SnAgCuBeTe4 (I-4) by PET-OMat-S (machine-learned potential) → v_t (polycrystal) 1.686 km s⁻¹, Debye characteristic temperature from elastic data 183.0 K
GaScSb2S6 (Pm) by r²SCAN (remark: doubtful: it relaxed to a cell whose proportions differ from the given one's by over 8%) → v_t (polycrystal) 1.892 km s⁻¹, Debye characteristic temperature from elastic data 210.9 K
Zn3AuCu2Pd6 (Cmmm) by MACE-MPA-0 (machine-learned potential) → v_t (polycrystal) 1.959 km s⁻¹, Debye characteristic temperature from elastic data 268.4 K
TaInTlKSe4 (I222) by PBEsol → v_t (polycrystal) 1.038 km s⁻¹, Debye characteristic temperature from elastic data 112.3 K
Be2Na2SbAs (P-6m2), superlattice with 1/1 periodicity by PBEsol → v_t (polycrystal) 2.885 km s⁻¹, Debye characteristic temperature from elastic data 346.1 K
La2ScIn3Te6 (Cm) by PBEsol → v_t (polycrystal) 1.566 km s⁻¹, Debye characteristic temperature from elastic data 161.4 K
SnSc2SeS3 (Cm) by PBEsol → v_t (polycrystal) 2.599 km s⁻¹, Debye characteristic temperature from elastic data 300.5 K
Sn3Si2Ge2C3 (Cm) by MACE-MPA-0 (machine-learned potential) → v_t (polycrystal) 2.367 km s⁻¹, Debye characteristic temperature from elastic data 304.5 K
SnIn4GeS2 (I-4) by PBEsol → v_t (polycrystal) 1.881 km s⁻¹, Debye characteristic temperature from elastic data 204.3 K
LiNa2Se3 (Cm) by PBEsol → v_t (polycrystal) 1.506 km s⁻¹, Debye characteristic temperature from elastic data 173.0 K
Pt4I3Br5 (P1) by PET-OMat-S (machine-learned potential) → v_t (polycrystal) 0.653 km s⁻¹, Debye characteristic temperature from elastic data 65.18 K
CGeSi4 (Cm) by PBEsol → v_t (polycrystal) 4.673 km s⁻¹, Debye characteristic temperature from elastic data 604.0 K
AlNaS2 (C2) by PBEsol → v_t (polycrystal) 1.873 km s⁻¹, Debye characteristic temperature from elastic data 196.0 K
InKSTe (Cc) by PBEsol → v_t (polycrystal) 1.368 km s⁻¹, Debye characteristic temperature from elastic data 141.8 K
Ga6InN7 (R3m) by PBEsol → v_t (polycrystal) 3.843 km s⁻¹, Debye characteristic temperature from elastic data 557.6 K
TaNbW2Mo8 (P-1) by PET-OMAD-S (machine-learned potential) → v_t (polycrystal) 2.721 km s⁻¹, Debye characteristic temperature from elastic data 363.0 K
InAl4P3Se3 (Pmm2) by PBEsol → v_t (polycrystal) 2.714 km s⁻¹, Debye characteristic temperature from elastic data 315.2 K
Al2InSb3 (Pmn2_1) by r²SCAN → v_t (polycrystal) 2.472 km s⁻¹, Debye characteristic temperature from elastic data 259.6 K
Cr2TaN (Cmmm) by PBEsol → v_t (polycrystal) 2.992 km s⁻¹, Debye characteristic temperature from elastic data 444.5 K
MgGa2TeSe3 (P1) by PBEsol → v_t (polycrystal) 1.943 km s⁻¹, Debye characteristic temperature from elastic data 215.8 K
Au2Cs6I3Br (C2) by PBEsol → v_t (polycrystal) 1.015 km s⁻¹, Debye characteristic temperature from elastic data 91.19 K
CuAg3Br4 (P-43m) by PET-OMat-S (machine-learned potential) → v_t (polycrystal) 1.011 km s⁻¹, Debye characteristic temperature from elastic data 111.1 K
Ru4Nb5Hf3 (I4/mmm) by MACE-MPA-0 (machine-learned potential) → v_t (polycrystal) 2.280 km s⁻¹, Debye characteristic temperature from elastic data 295.5 K
PtPdRb4H4 (Cmmm) by PBEsol → v_t (polycrystal) 1.343 km s⁻¹, Debye characteristic temperature from elastic data 157.6 K
InRbF2Cl2 (P4/mmm) by PBEsol → v_t (polycrystal) 2.281 km s⁻¹, Debye characteristic temperature from elastic data 262.9 K
BiIn6Ba2Sb (Amm2) by PET-OMat-S (machine-learned potential) (remark: doubtful: it relaxed to a cell whose proportions differ from the given one's by over 8%) → v_t (polycrystal) 0.758 km s⁻¹, Debye characteristic temperature from elastic data 79.16 K
VNbLa2O8 (I-4m2) by PET-OMat-S (machine-learned potential) → v_t (polycrystal) 2.710 km s⁻¹, Debye characteristic temperature from elastic data 358.2 K
Co3Sc2LuC6 (C2) by MACE-MPA-0 (machine-learned potential) → v_t (polycrystal) 3.928 km s⁻¹, Debye characteristic temperature from elastic data 587.1 K
CdHg4SSeTe3 (Cm) by SevenNet-0 (machine-learned potential) → v_t (polycrystal) 1.109 km s⁻¹, Debye characteristic temperature from elastic data 115.8 K
Ru3As2P10 (P1) by SevenNet-l3i5 (machine-learned potential) → v_t (polycrystal) 2.994 km s⁻¹, Debye characteristic temperature from elastic data 394.2 K
V2NbTa4 (Cmmm) by HSE06 → v_t (polycrystal) 2.288 km s⁻¹, Debye characteristic temperature from elastic data 299.0 K
Pb4Se2TeS (Cm) by PET-OMAD-S (machine-learned potential) → v_t (polycrystal) 1.691 km s⁻¹, Debye characteristic temperature from elastic data 182.9 K